Q: What does GGA-PBEsol give for Rh₅Sn₃ (space group Cmmm, No. 65) ((001)-plane biaxial strain: -1.2%)?
A: The V/N is 15.6 A^3/atom.

Task: estimate the PET-OMat-S (machine-learned potential) result for Ir₂Tl₅ (space group C2/c, No. 15).
Answer: bulk modulus 54 GPa

Task: estimate the MACE-MPA-0 (machine-learned potential) result for Cu3Ga (space group Pm-3m).
Answer: V/N 12.7 A^3/atom

Task: estimate the LDA result for AgIn₃Ir₂Y₃ (space group P6̄2m, No. 189) (at a pressure of 8 GPa).
Answer: calculated Eg 0.00 eV

Q: What does PBEsol+SOC give for HfMn₂O₈Te (space group Cmmm, No. 65) (AFM, alternating (001) planes)?
A: The maximum atom-resolved spin moment is 3.482 Bohr magnetons, the highest atom-resolved orbital moment mL in absolute value is 0.008 Bohr magnetons and the total energy relative to the ferromagnetically initialized calculation is 147.5 meV per Mn atom.

Q: What does r2SCAN+D3(BJ) give for AlIn₅P₃Sb₃ (space group P3m1, No. 156) (remark: doubtful: it includes the strain energy of another functional's geometry)?
A: The enthalpy of formation is -0.25 eV/atom.

Q: What does r2SCAN+rVV10 give for Pb₂Po₂S₃Sc₂ (space group P3̄m1, No. 164)?
A: The calculated Eg is 0.00 eV.

Task: estimate the PET-MAD-S 1.6 (machine-learned potential) result for InAlS3 (space group P63/mmc) (+2% biaxial strain in the (10-10) plane).
Answer: strain energy 5.871 meV atom⁻¹ and mean biaxial stress (tension positive) 2.226 GPa

Task: estimate the r²SCAN result for AlCoNb (space group P6̄2m, No. 189).
Answer: V/N 14.2 A^3/atom

Task: estimate the r²SCAN result for ordered Ga₀.₂In₀.₈As₀.₂Sb₀.₈ (space group R3m, No. 160).
Answer: V/N 32.8 A^3/atom

Q: What does RS-DDH give for BiLiO₃ (space group R3c, No. 161)?
A: The calculated Eg is 1.83 eV.
Experimentally, BiLiO3 (Pccn) has a band gap of 1.63 eV.

Task: estimate the r²SCAN result for Mn₅Ni (space group Amm2, No. 38) (+3% [010] uniaxial strain, lateral dimensions fixed).
Answer: average distance from each atom to its closest neighbor 2.426 Å, shortest Mn nearest-neighbour distance 2.412 Å and maximum distance from Mn to its first-shell neighbors 2.525 Å

Task: estimate the PET-MAD-S 1.6 (machine-learned potential) result for ordered BaMg₀.₇₅Zn₀.₂₅ (space group P4/mmm, No. 123).
Answer: V/N 39.6 A^3/atom

Q: What does GGA-PBEsol give for Ag₂CuIn₂Ni (space group P3m1, No. 156) ((0001) plane strained biaxially by -4.5%, remaining dimensions unchanged)?
A: The density of electronic states g(E) within roughly 0.2 eV on either side of the Fermi level is 0.286 states/eV per atom, the strain energy is 68.34 meV atom⁻¹ and the mean biaxial stress (tension positive) is -16.96 GPa.

Q: What does HSE give for AgCrTe₂ (space group Cm, No. 8) (remark: not the ground state)?
A: The magnetization M is 0.00 μB per atom.

Q: What does rev-vdW-DF2 give for CuF₃ (space group C2/m, No. 12)?
A: The magnetization M is 0.50 μB per atom.

Q: What does PET-OMat-S (machine-learned potential) give for NiPtTa₆ (space group Pm3̄, No. 200)?
A: The isotropic shear modulus μ (Hill approximation) is 81.66 GPa, the Young's modulus (Voigt–Reuss–Hill average) is 215.9 GPa, the elastic stiffness c11 is 373.7 GPa, the elastic stiffness c12 is 116.0 GPa, the elastic stiffness c44 is 59.66 GPa and the Hill-averaged Poisson ratio is 0.322.

Q: What does HSEsol+SOC give for CaI₂ (space group Pnma, No. 62)?
A: The V/N is 40.8 A^3/atom.

Task: estimate the LDA result for MoReTe₆Ti (space group P3m1, No. 156) (remark: doubtful: it includes the strain energy of another functional's geometry).
Answer: enthalpy of formation -0.22 eV/atom

Task: estimate the rigid-ion Morse (force field) result for Sn3SiO8 (space group C222).
Answer: isotropic shear modulus μ (Hill approximation) 66.00 GPa, Young's modulus (Voigt–Reuss–Hill average) 177.0 GPa, Hill-averaged Poisson ratio 0.341, speed of sound (longitudinal, polycrystalline) 6.830 km s⁻¹, isotropic aggregate VS 3.357 km s⁻¹ and Debye temperature from elastic constants 488.8 K

Task: estimate the GGA-PBEsol result for D019 Ir₃Mo ((0001)-plane biaxial strain: -1%).
Answer: calculated Eg 0.00 eV

Q: What does r²SCAN give for PTa (space group Cmcm, No. 63) ((001)-plane biaxial strain: +1%)?
A: The maximum distance from P to its first-shell neighbors is 2.887 Å and the strain along the (001) plane normal is 0.250 %.

Q: What does GGA-PBEsol give for Hf3Ga2 (space group P4/mbm)?
A: The V/N is 18.7 A^3/atom.

Q: What does r²SCAN give for Cu₅MgS₅Se (space group P3m1, No. 156) ((0001)-plane biaxial strain: +0.75%)?
A: The V/N is 18.6 A^3/atom.